DFT results

orthorhombic AsNiSc2 (Amm2) by LDA -> calculated band gap 0.00 eV
Ag2NiGaF8 (Cmmm), Cd substituting for Ag, 1 in 4 by r²SCAN -> lattice constant a 7.148 Å, lattice constant b 7.325 Å, lattice constant c 6.167 Å, mean distance from the doped site to its 6 nearest neighbours 2.265 Å, change in volume per atom -0.362 %
Be3ZnO4 (I-42m), (100) surface, 8.0 Å film by GGA-PBEsol -> surface energy 3.13 J/m2
triclinic AlBr4Ni3Te4 (P1) by r²SCAN+D3(BJ) (remark: doubtful: it includes the strain energy of another functional's geometry) -> energy of mixing from NiTeBr and AlTeBr in the C2/m structure 25.40 meV/atom
monoclinic AsPd2Te (P2_1/c), Ge incorporated on the As sublattice, substitution level 1/8 by HSE -> density of states within about 0.4 eV of the Fermi level 0.368 states/eV per atom
Li2HCl (R-3m), (11-20) surface, 8.3 Å film by GGA-PBEsol -> electron affinity 1.79 eV
Sr3CaAl8 (P3m1) by LDA -> density of states within about 0.4 eV of the Fermi level 0.503 states/eV per atom
La4Mg3Sc, thin film exposing the (110) face, ≈11-Å-thick layer by GGA-PBEsol -> lattice constant a 5.477 Å, lattice constant b 15.87 Å, mean distance to the nearest neighbour 3.261 Å, height between the outermost atoms 8.482 Å
KCN (Cc), (010) surface, 10.9 Å film by optB86b-vdW (remark: doubtful: it includes the strain energy of another functional's geometry) -> surface energy 0.29 J/m2
hexagonal Pt2Te(0001) slab (P6_3/mmc), film thickness 13.0 Å by r²SCAN -> surface energy 1.96 J/m2
hexagonal PtTe(10-10) slab (P6_3/mmc), film thickness 14.6 Å by r²SCAN -> surface energy 0.40 J/m2
NiPt2Y3, thin film exposing the (110) face, around 12 Å thick, {110} surface in the parent cubic setting, substitutional Au on the outermost Pt sites by r²SCAN (remark: doubtful) -> work function 3.21 eV
Pd9CuZn2 (P4/mmm), Al substituting for Zn, 1 in 8 by HSE -> substitution energy -1.31 eV
monoclinic SbSnTe3 (P2_1/m), isolated sheet, 2-layer stack by r²SCAN+rVV10 -> work function 4.96 eV
tetragonal BaBiHMg (P4/nmm) by r²SCAN+D3(BJ) (remark: doubtful) -> mean electron effective mass 0.33 m_e
Ge4Si11C (Cm), neutral H interstitial, 32-atom cell, from the pure elements by r²SCAN -> formation energy -0.36 eV